Calculated properties

Formula  Case  Method  Remark  Result
gaseous tetraisopropoxozirconium (Zr(OiPr)4)  Zr atom (bonded to 4 O), free molecule  PBEsol ΔSCF on r2SCAN+rVV10 geometries  its lab check passed, but lacked some of these elements; less sure for a transition metal in a compound  zirconium 3d5/2 core-electron binding energy shift (ΔCEBE) from Zr bonded to 4 Cl in gaseous ZrCl4 -2.69 eV
clean TiN(100)  reaction MoCp2H2 → MoH2(C5H5)* + C5H5* (MoCp2H2 = bis(cyclopentadienyl)dihydridomolybdenum) at a full inhibitor layer of aniline (bound by aniline → C6H6N* + ½ H2; 4.5 per nm²), in-plane cell area 1.78 nm²  optB88-vdW//r2SCAN+rVV10  not checked against measurements; from a constrained structure, not a true saddle; its electronic state is in doubt; the inhibitors move aside, over an unknown barrier  transition-state energy relative to the adsorbed state 4.46 eV
amorphous InGaZnO_x (In/Ga/Zn molar ratio 3/1/1)  Ga atom (with a share of the trapped electrons; neighbours O at 1.83, 1.85 and 1.90 Å; nearest metal In at 2.64 Å; 2.47 Å from the defect) at an O vacancy holding one H (charge -1; as H on metal; the missing O was bonded to 2 In and 2 Zn; nearest metals Zn at 2.0 Å, In at 2.3 Å, In at 2.4 Å, Ga at 2.5 Å and Zn at 2.6 Å)  LAK ΔSCF on r2SCAN geometries  not checked against measurements; a learned potential made the glass; it may ionize in a larger cell; metals trap two of the electrons, and in HSE06 such forms are almost never as stable as charge +1; without the cell's charged background, about 0.2 eV higher per unit of positive charge  E_B(Ga 2p) − ⟨E_B(Ga 2p, defect-free film)⟩ -0.62 eV
a free-standing (100) film of 2 cation layers cut from non-polar orthorhombic (Pbcn) HfO2  indexed on a 4.9 × 5.7 × 5.2 Å cell, bare  HSE06 on r2SCAN+rVV10 geometries  not checked against measurements  energy of the parent bulk crystal relative to the bulk monoclinic (P21/c) phase 65.5 meV per cation
Al–Al pair (neutral atoms, isolated)  vs. E_cm, classical scattering on the repulsive part of V(r), lowest state found  scalar-relativistic Hartree-Fock  not checked against measurements  σ_MT(E = 100 eV) 2.61 Å²; σ_MT(E = 300 eV) 1.39 Å²; σ_MT(E = 1000 eV) 0.611 Å²; σ_MT(E = 3000 eV) 0.239 Å²
clean C54 TiSi2(001) surface  surface Ti atom (bonded to 8 Si, and to F of the adsorbate; level with the adsorbate-free surface's top heavy atom) beside intact adsorbed HF, coverage 0.64 × 10¹⁴ cm⁻²  PBEsol ΔSCF on r2SCAN+rVV10 geometries  its lab check passed, but had no case like this; the thin slab distorts; the surface is metastable, as it has a lower form  Ti 2p3/2 relative binding energy (substrate line set to zero) 0.60 eV
dissociation C6H9N3O2 ⇌ C6H8N3O2⁻ + H⁺ in water  ligand, in any protonation state: L-histidinate  LC-ωPBE-D3(BJ)/SMD//B3LYP-D4 with no outer waters and a literature proton hydration energy  the same calculation in ωB97M-V/SMD missed its lab check; the method's mean absolute error on like measurements is 3.8 log units  acid ionization constant (pK_a) at 25 °C 13.6
bare NiSi(010), in the setting Pnma, whose b is the shortest axis  Cl atom (bonded to B, and to Si of the surface) of intact adsorbed BCl3, coverage 0.89 per nm²  r2SCAN ΔSCF on r2SCAN+rVV10 geometries  its lab check passed, but had no case like this; the thin slab distorts; the surface is metastable, as it has a lower form; at best metastable, as a reacted form is lower  Cl 2p3/2 binding energy (referenced to the Fermi level, calibrated to one measured line) 199.44 eV
one added water molecule (whole or as two hydroxyls) in amorphous In-Zn oxide (In:Zn = 1:2)  at a site beside a void where it rests at charge 0 as two hydroxyls, with O bonded to Zn at 1.95 Å, In at 2.19 Å, Zn at 2.29 Å, and O bonded to Zn at 1.96 Å, Zn at 1.98 Å, Zn at 2.46 Å  HSE06 (relaxed in HSE06)  a learned potential made the glass; not checked against measurements, and a related check on crystals missed; one site in one model  ΔE(molecule → 2 OH) -1.12 eV
the reaction Si2H6* → 2 SiH3* on Mo(110) precovered with 10.7 F per nm²  1.12 nm² cell  harmonic transition-state theory on rev-vdW-DF2  this method missed its lab check on clean surfaces' barriers; the layer rearranges into a higher form than its reference, and a lower one may exist; an adsorbed state may be short-lived; it may split as it lands; the layer has a lower arrangement that the search missed; only an estimate, as no saddle converged; further bonds break past the saddle  log10 of the forward rate constant in s⁻¹ at 200 °C 8.9; log10 of the forward rate constant in s⁻¹ at 300 °C 9.3; log10 of the forward rate constant in s⁻¹ at 400 °C 9.5
the aqueous cleavage of the Si-N bond of SiF3-NH2 (a cluster model of silicon nitride) by HF  3 further explicit waters, etchant at 1 mol/L, associative path  DLPNO-CCSD(T)/CBS//B3LYP-D4 plus ωB97M-V/SMD solvation  this method missed its lab check; in ωB97M-V/SMD it lies below a neighboring minimum, so is no barrier from that side  TS2 free energy referenced to the free reactants (H-transfer step, T = 25 °C) -6.5 kJ mol⁻¹
In-Zn-O in the amorphous phase (In:Zn at. ratio 1:1)  Zn atom (bonded to 4 O; 3.21 Å from the defect) at interstitial H (charge -1; as H on metal; nearest metals Zn at 1.6 Å, Zn at 1.8 Å, In at 2.6 Å, In at 2.8 Å and Zn at 3.2 Å)  LAK on r2SCAN geometries  such values missed their lab check; a learned potential made the glass; usually not the lowest form at this charge; includes a lasting rearrangement of the glass  nuclear quadrupole coupling constant C_Q of ⁶⁷Zn 31.4 MHz